Relaxed structures from a DFT study of Sc at the Σ5 (210)[001] symmetric tilt grain boundary in bcc Mo

They can include metastable forms and reference structures, such as a clean host or a free molecule. Learned potentials proposed many of the starting structures, and made any amorphous part.

A bicrystal and its third vector (Mo145Sc), relaxed in r2SCAN:
146
Lattice="12.6031 0 0.0023 0 7.0453 0.0028 0.0049 0.0103 26.2202" pbc="T T T"
Mo 9.457 1.69 0.002
Mo 4.415 1.775 0.125
Mo 6.972 1.766 0.297
Mo 2.402 4.186 1.03
Mo 5.536 4.224 1.045
Mo 8.644 4.185 1.04
Mo 11.812 4.154 1.01
Mo 0.78 6.448 1.398
Mo 10.289 6.404 1.438
Mo 7.125 6.347 1.51
Mo 3.925 6.381 1.474
Mo 11.825 1.422 2.276
Mo 2.434 1.409 2.361
Mo 5.535 1.389 2.483
Mo 8.666 1.396 2.456
Mo 0.813 3.531 3.026
Mo 10.244 3.532 3.044
Mo 3.976 3.54 3.067
Mo 7.096 3.531 3.094
Mo 2.383 5.666 3.693
Mo 5.534 5.658 3.74
Mo 8.685 5.657 3.726
Mo 11.837 5.668 3.661
Mo 0.804 0.695 4.398
Mo 10.267 0.696 4.431
Mo 3.953 0.701 4.452
Mo 7.11 0.698 4.472
Mo 2.382 2.833 5.13
Mo 11.834 2.831 5.108
Mo 5.535 2.837 5.199
Mo 8.683 2.833 5.18
Mo 0.806 4.942 5.807
Mo 3.96 4.942 5.844
Mo 10.258 4.935 5.827
Mo 7.11 4.945 5.869
Mo 2.383 0.002 6.527
Mo 11.832 7.046 6.508
Mo 5.535 7.045 6.582
Mo 8.686 7.044 6.566
Mo 0.806 2.106 7.225
Mo 3.961 2.11 7.28
Mo 7.109 2.116 7.286
Mo 10.256 2.106 7.263
Mo 2.383 4.216 7.915
Mo 11.833 4.213 7.9
Mo 5.538 4.222 7.977
Mo 8.68 4.221 7.962
Mo 0.806 6.358 8.624
Mo 10.258 6.351 8.648
Mo 3.962 6.356 8.665
Mo 7.109 6.364 8.719
Mo 2.37 1.388 9.368
Mo 5.515 1.398 9.416
Mo 8.703 1.396 9.401
Mo 11.843 1.387 9.356
Mo 0.8 3.521 10.002
Mo 3.933 3.524 10.048
Mo 10.284 3.519 10.031
Mo 7.111 3.514 10.088
Mo 2.355 5.653 10.634
Mo 11.853 5.656 10.623
Mo 8.798 5.602 10.743
Mo 5.428 5.59 10.78
Mo 0.814 0.716 11.593
Mo 10.235 0.666 11.628
Mo 3.979 0.663 11.65
Sc 7.092 0.584 11.867
Mo 11.852 2.832 12.059
Mo 2.343 2.857 12.066
Mo 8.739 2.929 12.102
Mo 5.478 2.957 12.12
Mo 0.743 5.281 12.797
Mo 10.837 5.292 13.032
Mo 3.219 5.355 13.081
Mo 8.344 5.218 13.284
Mo 5.696 5.254 13.364
Mo 0.786 2.904 14.126
Mo 7.076 2.825 14.172
Mo 3.954 2.878 14.169
Mo 10.213 2.865 14.166
Mo 2.311 0.638 14.541
Mo 11.847 0.624 14.522
Mo 5.448 0.729 14.677
Mo 8.712 0.714 14.67
Mo 0.772 5.636 15.381
Mo 10.189 5.663 15.512
Mo 3.944 5.67 15.554
Mo 7.075 5.716 15.577
Mo 2.36 3.538 16.159
Mo 11.794 3.536 16.15
Mo 5.518 3.556 16.212
Mo 8.632 3.551 16.203
Mo 0.772 1.397 16.783
Mo 3.928 1.414 16.843
Mo 10.22 1.407 16.828
Mo 7.075 1.425 16.881
Mo 2.343 6.375 17.54
Mo 11.807 6.373 17.527
Mo 5.502 6.373 17.591
Mo 8.65 6.37 17.582
Mo 0.774 4.24 18.231
Mo 3.924 4.239 18.289
Mo 7.074 4.241 18.32
Mo 10.226 4.238 18.267
Mo 2.348 2.136 18.947
Mo 11.805 2.133 18.937
Mo 5.499 2.131 18.986
Mo 8.651 2.13 18.977
Mo 0.776 0.024 19.632
Mo 3.924 0.026 19.68
Mo 7.074 0.024 19.711
Mo 10.225 0.023 19.659
Mo 2.35 4.967 20.371
Mo 5.501 4.961 20.41
Mo 8.65 4.96 20.401
Mo 11.803 4.966 20.358
Mo 0.775 2.86 21.019
Mo 3.923 2.856 21.078
Mo 7.074 2.856 21.113
Mo 10.227 2.856 21.052
Mo 2.355 0.722 21.769
Mo 5.502 0.72 21.82
Mo 8.641 0.716 21.801
Mo 11.803 0.72 21.753
Mo 0.775 5.68 22.474
Mo 3.924 5.69 22.517
Mo 10.225 5.681 22.499
Mo 7.072 5.691 22.561
Mo 2.332 3.562 23.148
Mo 11.816 3.554 23.13
Mo 5.494 3.554 23.194
Mo 8.666 3.553 23.183
Mo 0.773 1.413 23.732
Mo 3.875 1.433 23.848
Mo 10.248 1.42 23.771
Mo 7.084 1.447 23.947
Mo 2.381 6.402 24.744
Mo 11.786 6.373 24.715
Mo 8.622 6.429 24.794
Mo 5.528 6.465 24.82
Mo 0.774 4.249 25.173
Mo 3.904 4.215 25.184
Mo 7.097 4.176 25.212
Mo 10.269 4.207 25.182
Mo 11.955 1.788 25.932
Mo 1.921 1.789 26.084
